{"formula": "4.0 nm⁻² HF adsorbed on β-Si3N4(0001) with 6.0 nm⁻² NH2 and 6.0 nm⁻² NH", "case": "removal of one surface atom as SiF4(g), 1.50 nm² supercell", "xc": "rev-vdW-DF2//r2SCAN+rVV10", "remark": "not checked against measurements; an upper bound", "removal energy (at the easiest site found, with any ligands taken from the surface) [eV]": 5.36}
{"formula": "initially clean Au(100) after adsorption of 0.7 I atoms per nm²", "case": "removal of one surface atom as Au(g), 1.34 nm² supercell", "xc": "r2SCAN+rVV10", "remark": "not checked against measurements; an upper bound", "removal energy (at the easiest site found, with any ligands taken from the surface) [eV]": 4.05}
{"formula": "Cl-adsorbed diamond(100) (θ = 15.8 Cl/nm², clean starting surface: 2×1, symmetric dimers)", "case": "removal of one surface atom as CCl4(g), 1.01 nm² supercell", "xc": "r2SCAN+rVV10", "remark": "not checked against measurements; a rebuilt layer, which a real surface needn't reach; an upper bound; r2SCAN+rVV10's magnetism here may be an artefact", "removal energy (at the easiest site found, with any ligands taken from the surface) [eV]": 5.42}
{"formula": "initially clean GaAs(110) after adsorption of 5.9 H atoms per nm²", "case": "removal of one surface atom as GaH(g), 1.35 nm² supercell", "xc": "HSE06//r2SCAN+rVV10", "remark": "not checked against measurements; an upper bound", "removal energy (at the easiest site found, with any ligands taken from the surface) [eV]": 3.45}
{"formula": "Ge(100)-(2×1):H (one H on each dimer atom) after adsorbing 2.3 HCl per nm²", "case": "removal of one surface atom as GeH2(g), 1.28 nm² supercell", "xc": "rev-vdW-DF2//r2SCAN+rVV10", "remark": "not checked against measurements; a rebuilt layer, which a real surface needn't reach; an upper bound", "removal energy (at the easiest site found, with any ligands taken from the surface) [eV]": 2.40}